First-principles data

We ran HSE on the barium lead calcium telluride BaPb3Ca4Te8 [I4/mmm, tetragonal] and found that its energy of mixing from BaCaTe2 and PbCaTe2 in the P4/mmm structure is 6.276 meV/atom.